## atomic F adsorbed on Al/Cu-terminated η2-CuAl(001) (axes b < c < a)
detailed balance with unit sticking on rev-vdW-DF2 results
remark: this method missed its lab check on binding energies
log10 of the desorption rate constant in s⁻¹ (200 °C): -47.1
log10 of the desorption rate constant in s⁻¹ (300 °C): -36.4
log10 of the desorption rate constant in s⁻¹ (400 °C): -28.9

## amorphous In-Zn oxide (In:Zn = 1:1), O atom (neighbours Zn at 1.89 Å (which has 3 O), Zn at 1.99 Å (4 O), Zn at 2.10 Å (6 O), In at 2.19 Å (6 O); 2.65 Å from the defect) at an O vacancy (charge 0; the missing O was bonded to 1 In and 3 Zn; nearest metals In at 1.9 Å, Zn at 2.0 Å, Zn at 2.3 Å, Zn at 2.4 Å and In at 2.9 Å), 1 eV broadening, energy scale calibrated to ZnO's measured peak
LAK with a full core hole on r2SCAN geometries results
remark: not checked against measurements; a learned potential made the glass; it may ionize in a larger cell
peak cross-section of the O K-edge absorption (1st of 2 peaks): 1.03 Mb
peak cross-section of the O K-edge absorption (2nd of 2 peaks): 0.71 Mb